Compound & Symmetry & Case & Theory & Remark & Bulk modulus [GPa] \\
\hline
Ca$_{2}$Pb$_{4}$Se$_{3}$S$_{3}$ & P2/m, monoclinic & - & GGA-PBEsol & - & 56 \\
In$_{2}$AsPO$_{6}$ & R3m, rhombohedral & - & MACE-MPA-0+D3(BJ) (machine-learned potential) & - & 79 \\
PdPbS & Pca2$_{1}$, orthorhombic & - & r²SCAN & - & 92 \\
HfPdAgAl & F$\bar{4}$3m, cubic & - & MACE-MPA-0 (machine-learned potential) & - & 139 \\
TaNO2F6 & C2/m & - & SevenNet-l3i5+D3(BJ) (machine-learned potential) & doubtful: it relaxed to a cell whose proportions differ from the given one's by over 8% & 5 \\
SnPtSe$_{4}$ & C2/m, monoclinic & - & rev-vdW-DF2 & - & 43 \\
MgCd3S4 & R-3m & - & r²SCAN & - & 82 \\
Hf$_{3}$NiO & Cmcm, orthorhombic & - & r²SCAN & - & 178 \\
Lu$_{2}$CCl$_{2}$ & P$\bar{3}$m1, trigonal & fixed Sc$_{2}$CCl$_{2}$ cell & r2SCAN+D3(BJ) & - & 84 \\
Zr$_{2}$PtIr$_{3}$Si$_{4}$ & P$\bar{4}$m2, tetragonal & fixed Zr$_{2}$PtNi$_{3}$Si$_{4}$ cell & GGA-PBEsol & - & 352 \\
RbGdSeS & P2/m, monoclinic & fixed CsGdSeS cell & GGA-PBEsol & - & 30 \\
LuNbN2 & P63/mmc & - & r²SCAN & - & 260 \\